Computed values

formula & case & theory & remark & avg. ICOHP of intact Zn–F/Zn–O back bonds, before modification, surface Zn binding 1 added F [eV] & modified-surface average ICOHP of uncleaved back bonds to fluorine and oxygen, for surface zinc bound to 1 of the introduced fluorine atoms [eV] \\
\hline
fluorinated wurtzite-type ZnO(10-10) (restructured, F-bearing) after a surface HF uptake of 4.5 molecules/nm² & 1.34 nm² slab cell & r²SCAN+rVV10 & a rebuilt layer, which a real surface needn't reach; from a provisional projection & -1.97 & -1.80 \\